When intermetallic Ru12AlGa2 (I4/m) is calculated with DFT (r2SCAN), the cell volume per atom is 14 Å^3/atom.
We ran DFT (LDA) on a Te_S center in rocksalt yttrium monosulfide (Fm-3m) (1/16 substitution) and found that its N(E) within ~0.4 eV of EF is 0.473 states/eV per atom.
When a neutral Va_Ag center in silver aluminum telluride AgAl2Te4 (P-42m) (cell size N_atoms = 28) is calculated with HSE03, the N(E) within ~0.4 eV of EF is 0.193 states/eV per atom.
We ran TM on a Cd_Al center (next to 6 Al, 6 Cu and 2 Ni) in intermetallic Ir2NiCu2Al5 (Amm2) (1/20 substitution) (remark: doubtful: it includes the strain energy of another functional's geometry) and found that its substitutional energy is 0.7 eV.
We ran HISS on an intermetallic Sc3NiZn2(010) slab (Cmmm) (13.7 Å thick layer) and found that its computed bandgap energy is 0.0 eV.
We ran HSE12s on an intermetallic MoNiCu2(110) slab (P4mm) (3.7 Å thick layer) and found that its computed bandgap energy is 0.0 eV.
We ran r2SCAN-L on the strontium palladium phosphide SrPdP (I41md) and found that its N(E) within ~0.4 eV of EF is 0.450 states/eV per atom.
We ran HSE06+D3(BJ) on a P_Te center (site 2 of 4) in AsTe2 (P21) (1/24 substitution) and found that its computed ε(lowest unoccupied) − ε(highest occupied) is 0.000 eV.